DFT results

Calculations on the Σ67 (776)[1-10] symmetric tilt grain boundary in bcc Ta with DFT (PBEsol) (remark: not checked against measurements; may depend on the cell's size) yield a work of separation of 4.49 J/m².
With RPBE, we obtain for the L12 Al3Sc(111) / 11.5 Cl atoms per nm² / L12 Al3Sc(111) junction (listed from the bottom up, close-packed rows parallel, the two leads aligned) (remark: the same calculation in r2SCAN missed its lab check; an idealized interface; the parted faces rebuild; a small or negative work is unsure; a lower structure may exist) a work of separation (at the weakest cut) of -0.09 J/m².
Calculations on the Σ3 (110)/(114)[1-10] asymmetric tilt grain boundary in fluorite CoSi2 with RPBE (remark: not checked against measurements; may include another fault beside the boundary; a lower structure may exist; may not be converged; may depend on the cell's size) yield a work of separation of 2.43 J/m².
With RPBE, we obtain for the O-decorated interface (2.8 O/nm²) between two (110)-oriented C11b WSi$_2$ crystals (stack order bottom → top, close-packed rows ∥) (remark: the same calculation in r2SCAN missed its lab check; an idealized interface; a lower structure may exist) a work of separation (at the weakest cut) of 2.82 J/m².
Calculations on the fcc Rh(001) / 15.6 O atoms per nm² / fcc Rh(001) junction (listed from the bottom up, close-packed rows parallel) with RPBE (remark: the same calculation in r2SCAN missed its lab check; an idealized interface) yield a work of separation (at the weakest cut) of 0.65 J/m².
Calculations on the (111)[1-10] symmetric tilt grain boundary in θ-CuAl2 with DFT (PBEsol) (remark: not checked against measurements; a lower structure may exist) yield a work of separation of 2.40 J/m².
Calculations on the Σ5 (210)[001] symmetric tilt grain boundary in rock-salt ZrN with RPBE (remark: not checked against measurements) yield a work of separation of 2.00 J/m².
Calculations on the β-Ga$_2$O$_3$ (111) twin boundary with DFT (PBEsol) (remark: not checked against measurements) yield a work of separation of 2.13 J/m².
Calculations on a junction of two fcc Ir(111) electrodes with 6.9 F atoms per nm² between them (bottom-to-top order, close-packed directions parallel, both leads aligned) with RPBE (remark: the same calculation in r2SCAN missed its lab check; an idealized interface; a lower structure may exist) yield a work of separation (at the weakest cut) of 1.57 J/m².
With DFT (PBEsol), we obtain for the fcc Cu symmetric tilt GB (Σ = 25, GB plane (534), tilt axis [11$\bar{2}$]) (remark: not checked against measurements) a work of separation of 2.76 J/m².
With DFT (PBEsol), we obtain for the Σ31 (651)[-111] symmetric tilt grain boundary in rock-salt TiN (remark: not checked against measurements) a work of separation of 2.66 J/m².
Calculations on the Σ17 (410)[001] symmetric tilt grain boundary in rock-salt TaC with DFT (PBEsol) (remark: not checked against measurements) yield a work of separation of 2.06 J/m².
Calculations on bcc-W(110)/C/bcc-W(110) with an interfacial C areal density of 12.3 nm⁻² (stack order bottom → top, close-packed rows ∥) with DFT (PBEsol) (remark: the same calculation in r2SCAN missed its lab check; an idealized interface; the parted faces rebuild) yield a work of separation (at the weakest cut) of 5.61 J/m².
With DFT (r2SCAN), we obtain for (11$\bar{2}$4)/(11$\bar{2}$4) symmetric tilt interface with common [1$\bar{1}$00] axis between two grains of hcp Zr (remark: not checked against measurements; r2SCAN puts another bulk phase lower; a lower structure may exist; the work of separation may be too high; may not be converged; may depend on the cell's size; the boundary is a wide layer) a work of separation of 3.36 J/m².
With DFT (PBEsol), we obtain for (10$\bar{1}$2)/(10$\bar{1}$2) symmetric tilt interface with common [1$\bar{2}$10] axis between two grains of hcp Ru (remark: not checked against measurements) a work of separation of 6.12 J/m².
With DFT (r2SCAN), we obtain for the Σ17 (223)[1-10] symmetric tilt grain boundary in diamond-cubic Ge (remark: not checked against measurements; a lower structure may exist; may not be converged; may depend on the cell's size) a work of separation of 1.96 J/m².
Calculations on two CsCl-type RuAl(110) electrodes joined by 7.9 O atoms per nm² (stack order bottom → top, close-packed rows ∥) with DFT (r2SCAN) (remark: this method missed its lab check; an idealized interface; the parted faces rebuild) yield a work of separation (at the weakest cut) of 3.33 J/m².
With DFT (r2SCAN), we obtain for the C40 NbSi2(0001) / 6.7 Cl atoms per nm² / C40 NbSi2(0001) junction (listed from the bottom up, close-packed rows parallel) (remark: this method missed its lab check; an idealized interface; the parted faces rebuild; it has moments that may be an artifact) a work of separation (at the weakest cut) of 0.50 J/m².
With RPBE, we obtain for the Σ41 (910)[001] symmetric tilt grain boundary in fcc Al (remark: not checked against measurements; the work of separation may be too high; may not be converged; may depend on the cell's size) a work of separation of 1.38 J/m².
With DFT (r2SCAN), we obtain for the Σ11 [1$\bar{1}$0] (77$\bar{1}$)_1/($\bar{5}$$\bar{5}$7)_2 asymmetric tilt boundary in an fcc Ag bicrystal (remark: not checked against measurements; a lower structure may exist; the work of separation may be too high; may not be converged; may depend on the cell's size) a work of separation of 1.63 J/m².
With DFT (r2SCAN), we obtain for the Σ41 (443)[1-10] symmetric tilt grain boundary in bcc Mo (remark: not checked against measurements) a work of separation of 4.38 J/m².
With RPBE, we obtain for the [001] symmetric tilt GB Σ25(430) of body-centred cubic Nb (remark: not checked against measurements; the work of separation may be too high; may not be converged; may depend on the cell's size) a work of separation of 3.35 J/m².
With DFT (r2SCAN), we obtain for the Cl-decorated interface (7.4 Cl/nm²) between two (010)-oriented C2/m CuAl crystals (stack order bottom → top, close-packed rows ∥) (remark: this method missed its lab check; an idealized interface; the parted faces rebuild; a small or negative work is unsure; a lower structure may exist) a work of separation (at the weakest cut) of 0.12 J/m².
Calculations on the Σ19 (331)[1-10] symmetric tilt grain boundary in rock-salt HfN with RPBE (remark: not checked against measurements) yield a work of separation of 2.59 J/m².